α-alumina, point defect Hg_Al, charge +2, spin 1/2, about C1 symmetry, nucleus: O with 4 Al at 1.86 to 1.98 Å, 2.53 Å from the atom with the most spin by r²SCAN on HSE06 geometries -> C_Q(¹⁷O) 1.74 MHz, spin-up minus spin-down electron count in the atom's Voronoi cell 0.053 electrons
HZO (HfZrO4) in P21, point defect Be_Zr, an ordered alloy by DFT-r2SCAN (remark: this charge state isn't settled) -> nearest-neighbor Be-O distance (charge state +3) 1.66 Å, distance of the Be atom from the lattice site, charge +3 0.84 Å, nearest-neighbor Be-O distance (charge state +2) 1.67 Å, distance of the Be atom from the lattice site, charge +2 0.62 Å, nearest-neighbor Be-O distance (charge state -1) 1.54 Å, distance of the Be atom from the lattice site, charge -1 1.08 Å
amorphous In-Ga-Zn-O (In:Ga:Zn = 3:1:1), In atom (bonded to 6 O; 2.77 Å from the defect) at interstitial H (charge +1; as a hydroxyl; nearest metals In at 2.6 Å, Ga at 2.7 Å, In at 2.7 Å, In at 2.8 Å and In at 2.8 Å) by HSE06 on r²SCAN geometries (remark: such values missed their lab check, which had only other elements; a learned potential made the glass) -> C_Q(¹¹⁵In) -123 MHz
hydroxylated (001) surface of anatase TiO2 with 4.7 terminal OH groups per nm², surface Ti atom (bonded to 5 O, and to F of the adsorbate; 1.5 Å below the adsorbate-free surface's top heavy atom) beside reacted HF (split into F (on Ti) and H (on O)), coverage 0.78 per nm² by HSE06 ΔSCF on r²SCAN+rVV10 geometries (remark: its lab check passed, but had no case like this; the real surface's full reconstruction is left out; other products may be lower; less sure for a transition metal in a compound) -> Ti 2p3/2 CLS relative to the substrate component -0.10 eV
w-aluminum nitride, nearest-neighbor Mg_Al–C_N pair, charge 0, spin 1, about Cs symmetry, nucleus: Mg with 3 N at 1.99 Å and 1 C at 2.24 Å, part of the defect, 2.24 Å from the atom with the most spin by r²SCAN on HSE06 geometries (remark: the ground state is unsure) -> ²⁵Mg quadrupolar coupling constant C_Q 19.8 MHz, spin-up minus spin-down electron count in the atom's Voronoi cell 0.060 electrons
SiCl3N(C(CH3)(NCH3))(CH3) adsorbed on Co/Si-terminated CoSi2(110) by r²SCAN+rVV10//rev-vdW-DF2 (remark: the same calculation in rev-vdW-DF2 missed its lab check on binding energies; a lower, chelated state may have been missed) -> harmonic free energy of adsorption at 10 Pa and 200 °C 0.62 eV, harmonic free energy of adsorption at 10 Pa and 300 °C 0.92 eV, harmonic free energy of adsorption at 10 Pa and 400 °C 1.22 eV
silicon-rich amorphous SiN:H network in which H makes up 13% of the atoms (Si52N56H16 cell), reaction Si-H + HBr → Si-Br + H2 of one molecule with one Si-H bond, at one 1.48 Å bond picked as typical, with the attacked Si bonded to 1 H, 2 N and 1 Si, and the leaving H to 1 Si by PBE0-D3(BJ) on r²SCAN+rVV10 geometries (remark: the glass is a bond-switching model; the molecule is no longer intact at the start) -> theoretical Γ-point electronic gap of the cell in the initial state (molecule in place, not yet reacted) 4.14 eV
the reaction Ni(EtCp)* → Ni(cyclo[C(CHCH3)CHCHCHCH])* + H* on Ni/Si-terminated NiSi(010) (axes b < a < c) by harmonic transition-state theory on RPBE//rev-vdW-DF2 (remark: a bond is so stretched that an adsorbate may be little more than its pieces; the barrier may be too low, as DFT didn't follow the whole path) -> common logarithm of the rate constant of the back reaction in s⁻¹ per site, at 300 °C and unit coverages 5.3